Simulation summary

| Crystal | Symmetry | System | Method | Remark | Formation energy [eV] |
|---|---|---|---|---|---|
| tetragonal Sr4PbSe5 | No. 87 | neutral Pb_Sr, 30-site supercell, all Δμ = 0 relative to the elemental phases | HSE06 | - | 3.4 |
| trigonal CsNaHgF6 | No. 149 | neutral V_F, 27-site supercell, all Δμ = 0 relative to the elemental phases | HSE06 | doubtful: it includes the strain energy of another functional's geometry | -1.3 |